Simulation summary

cubic GeTe(100) with an YBO3(100) overlayer by r2SCAN+rVV10 with HSE06 band edges -> valence band discontinuity ΔE_v (positive if higher in YBO3) -3.76 eV, conduction band discontinuity ΔE_c (positive if higher in YBO3) 3.08 eV
GaSb(110) deposited on As2Te3(201) by r2SCAN+rVV10 -> work of separation W_sep 0.276 J/m², d_min (film–substrate) 2.84 Å, interface dipole potential 0.219 eV
InAs(100) with a Ho overlayer by r²SCAN -> interfacial energy -3.45 J/m²
RuSe2(100) deposited on Si(100) by r2SCAN+rVV10 -> d_min (film–substrate) 2.30 Å, interface dipole potential -0.319 eV
CaMnO3(001) deposited on Cu3VS4(110) by r2SCAN+rVV10 -> work of separation W_sep 0.992 J/m², d_min (film–substrate) 1.94 Å, interface dipole potential 0.406 eV
hexagonal MoTe2(0001) with a BeS(111)B overlayer by r2SCAN+rVV10 with HSE06 band edges -> valence band discontinuity ΔE_v (positive if higher in BeS) -1.17 eV, conduction band discontinuity ΔE_c (positive if higher in BeS) 1.70 eV
Au(110) deposited on MgGeAs2(110) by r2SCAN+rVV10 -> d_min (film–substrate) 2.47 Å, interface dipole potential 0.551 eV
Fm-3m Pt(111) on P63/mmc BaNiO3(10-10) by r2SCAN+rVV10 -> d_min (film–substrate) 2.19 Å, interface dipole potential 2.84 eV
In2AlN3 [Cmc21] by r²SCAN -> theoretical E_gap 1.4 eV
HgCdTe2(001) [zincblende (100)] with an YNiBi(100) overlayer by r2SCAN+rVV10 with HSE06 band edges -> valence band discontinuity ΔE_v (positive if higher in YNiBi) 0.770 eV, conduction band discontinuity ΔE_c (positive if higher in YNiBi) 0.557 eV
Fm-3m Th(111) on P-3m1 BaMg2Sb2(0001) by r2SCAN+rVV10 (remark: this method failed a lab check: work of separation) -> work of separation W_sep 1.16 J/m²
AgCuS(100) deposited on Ge(111), coincidence cell 2 by r2SCAN+rVV10 -> work of separation W_sep 1.29 J/m², d_min (film–substrate) 2.33 Å, interface dipole potential -0.366 eV
SiC(110) [F-43m] deposited on Y2O3(110) by r2SCAN+rVV10 -> work of separation W_sep 1.85 J/m², d_min (film–substrate) 1.68 Å, interface dipole potential 3.08 eV
cubic ZnS(110) deposited on Y2SiO5(20-1) by r2SCAN+rVV10 -> work of separation W_sep 0.658 J/m², d_min (film–substrate) 1.94 Å, interface dipole potential 1.09 eV
KCl(100) with a BaS(100) overlayer by r2SCAN+rVV10 with HSE06 band edges -> valence band discontinuity ΔE_v (positive if higher in BaS) 2.41 eV, conduction band discontinuity ΔE_c (positive if higher in BaS) -1.11 eV
single-layer GaTe in contact with MoSi2(110) by r2SCAN+rVV10 -> work of separation without relaxation 0.787 J/m², interfacial separation d_int 2.79 Å, WF of the contact 4.15 eV, vacuum level (VL) shift due to the added sheet -0.196 eV